With HSE06, we obtain for Nb3Ru6AlNi2 (space group Immm) a calculated energy band gap of 0.0 eV.